First-principles data

Compound & Space group & Case & Method & Result \\
\hline
Er₄Sb₃ & I-43d & - & r2SCAN & median phonon energy weighted by contribution to the resistivity at 77 K 8.8 meV \\
SnSe₅ & C2/m & holes in the valence band & HSE06 + spin-orbit coupling & thermoelectric power at 600 K and a carrier density of 1e+18 cm⁻³ 642 μV/K; thermoelectric power at 600 K and a carrier density of 1e+19 cm⁻³ 449 μV/K; thermoelectric power at 600 K and a carrier density of 1e+20 cm⁻³ 257 μV/K; thermoelectric power at 600 K and a carrier density of 1e+21 cm⁻³ 95 μV/K \\
La₃Nb₂N₆ & I4/mmm & - & r2SCAN & Nb–N nearest-neighbor distance 1.94 Å; La–N nearest-neighbor distance 2.46 Å \\
Ba₄Te₂SeS & P2/m & holes in the valence band & HSE06 + spin-orbit coupling & thermoelectric power at 300 K and a carrier density of 1e+18 cm⁻³ 419 μV/K; thermoelectric power at 300 K and a carrier density of 1e+19 cm⁻³ 231 μV/K; thermoelectric power at 300 K and a carrier density of 1e+20 cm⁻³ 97 μV/K; thermoelectric power at 300 K and a carrier density of 1e+21 cm⁻³ 43 μV/K \\